Formula  Space group  Functional  Result
rock-salt YbS  Fm-3m  r2SCAN  unscreened plasma energy of free electrons 1.25 eV; lowest plasmon 13.15 eV; sunlight absorbed by an opaque piece 70 %; daylight through a 10 nm film 70 %; mean interband ε2 from 800 to 2500 nm 14
TbCd<sub>3</sub> intermetallic  P6<sub>3</sub>/mmc  r2SCAN  unscreened plasma energy of free electrons 4.33 eV; least unscreened plasma energy over polarisations 4.19 eV; lowest plasmon 10.53 eV; plasmonic quality −ε1/ε2 at 633 nm 0.62; sunlight absorbed by an opaque piece 34 %; daylight through a 10 nm film 30 %
Ru4PtGa5  P4/mmm  r2SCAN  unscreened plasma energy of free electrons 5.75 eV; least unscreened plasma energy over polarisations 4.35 eV; lowest plasmon 19.58 eV; sunlight absorbed by an opaque piece 41 %; daylight through a 10 nm film 36 %; width of hyperbolic range 0.00 eV
LaYCu4  Immm  r2SCAN  unscreened plasma energy of free electrons 4.46 eV; least unscreened plasma energy over polarisations 3.30 eV; lowest plasmon 11.96 eV; plasmonic quality −ε1/ε2 at 633 nm 1.6; sunlight absorbed by an opaque piece 30 %; daylight through a 10 nm film 50 %
Y2In3Si  Pmm2  r2SCAN  unscreened plasma energy of free electrons 3.77 eV; least unscreened plasma energy over polarisations 3.58 eV; lowest plasmon 13.09 eV; plasmonic quality −ε1/ε2 at 633 nm 0.07; sunlight absorbed by an opaque piece 41 %; daylight through a 10 nm film 20 %
MgNiPtIn intermetallic  F-43m  r2SCAN  unscreened plasma energy of free electrons 6.83 eV; lowest plasmon 13.49 eV; plasmonic quality −ε1/ε2 at 633 nm 0.03; sunlight absorbed by an opaque piece 35 %; daylight through a 10 nm film 30 %; mean interband ε2 from 800 to 2500 nm 10
Sc2MoGa5  I4mm  r2SCAN  unscreened plasma energy of free electrons 3.07 eV; least unscreened plasma energy over polarisations 2.88 eV; lowest plasmon 15.25 eV; sunlight absorbed by an opaque piece 44 %; daylight through a 10 nm film 18 %; width of hyperbolic range 0.00 eV
calcium platinum germanide (Ca<sub>3</sub>Pt<sub>8</sub>Ge)  R3m  r2SCAN  unscreened plasma energy of free electrons 3.66 eV; least unscreened plasma energy over polarisations 3.55 eV; plasmonic quality −ε1/ε2 at 633 nm 0.00; sunlight absorbed by an opaque piece 41 %; daylight through a 10 nm film 21 %; width of hyperbolic range 0.00 eV
Ag3Al4  Imm2  r2SCAN  unscreened plasma energy of free electrons 7.64 eV; least unscreened plasma energy over polarisations 7.20 eV; lowest plasmon 13.90 eV; plasmonic quality −ε1/ε2 at 633 nm 0.79; sunlight absorbed by an opaque piece 19 %; daylight through a 10 nm film 16 %
Hf<sub>2</sub>CP  R-3m  r2SCAN  unscreened plasma energy of free electrons 5.30 eV; least unscreened plasma energy over polarisations 3.72 eV; lowest plasmon 20.14 eV; sunlight absorbed by an opaque piece 51 %; daylight through a 10 nm film 32 %; width of hyperbolic range 0.34 eV
CeNi<sub>3</sub> intermetallic  P6<sub>3</sub>/mmc  r2SCAN  unscreened plasma energy of free electrons 1.85 eV; least unscreened plasma energy over polarisations 1.63 eV; lowest plasmon 10.11 eV; plasmonic quality −ε1/ε2 at 633 nm 0.14; sunlight absorbed by an opaque piece 36 %; daylight through a 10 nm film 16 %
ZrCr<sub>2</sub>CP  Cmcm  r2SCAN  unscreened plasma energy of free electrons 2.25 eV; lowest plasmon 20.35 eV; sunlight absorbed by an opaque piece 42 %; daylight through a 10 nm film 23 %; mean interband ε2 from 800 to 2500 nm 48
Ba<sub>2</sub>Mg<sub>7</sub> intermetallic  R-3m  r2SCAN  unscreened plasma energy of free electrons 3.00 eV; least unscreened plasma energy over polarisations 2.62 eV; lowest plasmon 9.22 eV; plasmonic quality −ε1/ε2 at 633 nm 0.83; sunlight absorbed by an opaque piece 29 %; daylight through a 10 nm film 31 %
manganese silicide (Mn<sub>3</sub>Si)  I4/mmm  r2SCAN  unscreened plasma energy of free electrons 3.80 eV; least unscreened plasma energy over polarisations 3.28 eV; lowest plasmon 19.05 eV; sunlight absorbed by an opaque piece 46 %; daylight through a 10 nm film 20 %; width of hyperbolic range 0.00 eV
Ti<sub>2</sub>Ni<sub>9</sub>Al intermetallic  P4/mmm  r2SCAN  unscreened plasma energy of free electrons 2.47 eV; least unscreened plasma energy over polarisations 2.24 eV; lowest plasmon 13.40 eV; plasmonic quality −ε1/ε2 at 633 nm 0.19; sunlight absorbed by an opaque piece 36 %; daylight through a 10 nm film 12 %
Ca2Cu2Ge3  Cmcm  r2SCAN  unscreened plasma energy of free electrons 3.73 eV; least unscreened plasma energy over polarisations 2.80 eV; lowest plasmon 1.42 eV; width of clear window above plasmon 0.00 eV; sunlight absorbed by an opaque piece 53 %; daylight through a 10 nm film 27 %
manganese iron aluminum carbide (Mn<sub>2</sub>Fe<sub>4</sub>Al<sub>2</sub>C)  P4/mmm  r2SCAN  unscreened plasma energy of free electrons 4.08 eV; least unscreened plasma energy over polarisations 3.44 eV; lowest plasmon 17.40 eV; plasmonic quality −ε1/ε2 at 633 nm 0.09; sunlight absorbed by an opaque piece 44 %; daylight through a 10 nm film 25 %
Sc<sub>3</sub>Co intermetallic  Pnma  r2SCAN  unscreened plasma energy of free electrons 1.69 eV; least unscreened plasma energy over polarisations 1.45 eV; lowest plasmon 13.42 eV; sunlight absorbed by an opaque piece 45 %; daylight through a 10 nm film 22 %; width of hyperbolic range 0.00 eV
Sc<sub>2</sub>ZrAg intermetallic  Imm2  r2SCAN  unscreened plasma energy of free electrons 2.67 eV; least unscreened plasma energy over polarisations 1.90 eV; lowest plasmon 4.94 eV; width of clear window above plasmon 0.00 eV; plasmonic quality −ε1/ε2 at 633 nm 0.11; sunlight absorbed by an opaque piece 41 %
hafnium tin oxide (Hf<sub>5</sub>Sn<sub>3</sub>O)  P6<sub>3</sub>/mcm  r2SCAN  unscreened plasma energy of free electrons 3.11 eV; least unscreened plasma energy over polarisations 2.46 eV; lowest plasmon 16.16 eV; sunlight absorbed by an opaque piece 49 %; daylight through a 10 nm film 23 %; width of hyperbolic range 0.00 eV
InGa<sub>5</sub>Al intermetallic  P4/mmm  r2SCAN  unscreened plasma energy of free electrons 8.94 eV; least unscreened plasma energy over polarisations 7.97 eV; lowest plasmon 13.31 eV; plasmonic quality −ε1/ε2 at 633 nm 1.8; sunlight absorbed by an opaque piece 13 %; daylight through a 10 nm film 9 %
sodium platinum boride (Na<sub>3</sub>Pt<sub>9</sub>B<sub>5</sub>)  Cmcm  r2SCAN  unscreened plasma energy of free electrons 2.59 eV; least unscreened plasma energy over polarisations 1.94 eV; lowest plasmon 21.48 eV; plasmonic quality −ε1/ε2 at 633 nm 0.04; sunlight absorbed by an opaque piece 45 %; daylight through a 10 nm film 28 %
Y<sub>2</sub>RuGa<sub>3</sub> intermetallic  P6<sub>3</sub>/mmc  r2SCAN  unscreened plasma energy of free electrons 2.39 eV; least unscreened plasma energy over polarisations 2.07 eV; lowest plasmon 14.64 eV; sunlight absorbed by an opaque piece 46 %; daylight through a 10 nm film 24 %; width of hyperbolic range 0.00 eV
Pa3AcRb4O12  Im-3m  r2SCAN  unscreened plasma energy of free electrons 2.38 eV; lowest plasmon 1.26 eV; width of clear window above plasmon 0.47 eV; sunlight absorbed by an opaque piece 76 %; daylight through a 10 nm film 96 %; mean interband ε2 from 800 to 2500 nm 0.96
Ba<sub>2</sub>In<sub>3</sub>Bi<sub>2</sub> intermetallic  C2/m  r²SCAN+rVV10  unscreened plasma energy of free electrons 3.05 eV; least unscreened plasma energy over polarisations 2.11 eV; lowest plasmon 10.35 eV; sunlight absorbed by an opaque piece 49 %; daylight through a 10 nm film 27 %; width of hyperbolic range 0.00 eV
titanium gallium silicide (Ti<sub>4</sub>GaSi<sub>7</sub>)  I-4m2  r2SCAN  unscreened plasma energy of free electrons 2.59 eV; least unscreened plasma energy over polarisations 1.75 eV; lowest plasmon 18.79 eV; sunlight absorbed by an opaque piece 46 %; daylight through a 10 nm film 17 %; width of hyperbolic range 0.00 eV
NiCu<sub>2</sub>Al<sub>3</sub> intermetallic  Cmmm  r2SCAN  unscreened plasma energy of free electrons 6.42 eV; least unscreened plasma energy over polarisations 6.05 eV; lowest plasmon 17.28 eV; plasmonic quality −ε1/ε2 at 633 nm 0.10; sunlight absorbed by an opaque piece 37 %; daylight through a 10 nm film 15 %
PdAg<sub>3</sub> intermetallic  Pm-3m  r2SCAN  unscreened plasma energy of free electrons 7.41 eV; plasmonic quality −ε1/ε2 at 633 nm 0.88; sunlight absorbed by an opaque piece 30 %; daylight through a 10 nm film 39 %; mean interband ε2 from 800 to 2500 nm 8.1
NbWMo  I4mm  r2SCAN  unscreened plasma energy of free electrons 7.02 eV; least unscreened plasma energy over polarisations 6.47 eV; lowest plasmon 14.78 eV; plasmonic quality −ε1/ε2 at 633 nm 0.07; sunlight absorbed by an opaque piece 35 %; daylight through a 10 nm film 18 %
yttrium magnesium boride (YMgB<sub>14</sub>)  Imma  r2SCAN  unscreened plasma energy of free electrons 2.64 eV; least unscreened plasma energy over polarisations 1.83 eV; sunlight absorbed by an opaque piece 69 %; daylight through a 10 nm film 69 %; width of hyperbolic range 0.00 eV; mean interband ε2 from 800 to 2500 nm 8.5
Sc4Ni3Pt  R-3m  r2SCAN  unscreened plasma energy of free electrons 5.78 eV; least unscreened plasma energy over polarisations 5.73 eV; lowest plasmon 13.05 eV; plasmonic quality −ε1/ε2 at 633 nm 0.24; sunlight absorbed by an opaque piece 40 %; daylight through a 10 nm film 50 %
VNiRhZn intermetallic  P4mm  r2SCAN  unscreened plasma energy of free electrons 2.82 eV; least unscreened plasma energy over polarisations 2.54 eV; lowest plasmon 13.41 eV; sunlight absorbed by an opaque piece 42 %; daylight through a 10 nm film 19 %; width of hyperbolic range 0.00 eV